Calculated properties

Mo [Im-3m], Al_Mo–S_Mo defect pair, 108 sites, pair separation 5.11 Å, site-to-site distance 5.23 Å, zero shared host neighbours / r²SCAN / shortest sulfur-molybdenum distance: 2.55 angstrom / off-center displacement of S: 0.21 angstrom